Calculated properties

C10H8Br2Cl2N2Pt (space group #2) by DFT-r2SCAN (remark: doubtful) => direction-averaged hole mass mh (harmonic mean) 3.754 mₑ
Gd2S3-type Y2O3 (space group Pnma), -2% uniaxial strain along [010] by DFT-HSE06 => largest O–ligand distance in the first coordination shell 2.733 Å, mean lateral strain ε_lat 0.521 %
CMn2 (space group #164) by AM05 => magnetic moment per atom 1.17 μB/atom
MgZnPb (space group P63/mmc) by HSEsol => atomic volume 21.8 Å^3/atom
TlInTe (space group C2/m), on the lattice of TlInSe by DFT-r2SCAN => calculated band gap Eg 0.00 eV
Y2Al3Si2 (space group #12), -2.4% (100) biaxial strain by DFT-HSE06 => calculated band gap Eg 0.00 eV
ordered CdS0.75Se0.25 (space group #6), +3% shear deformation between [100] and [001] by DFT-r2SCAN => electron band mass 0.14 mₑ
Y2SnC (space group P63/mmc) by r²SCAN+SOC => average DOS within approximately ±0.2 eV of the Fermi level 0.305 states/eV per atom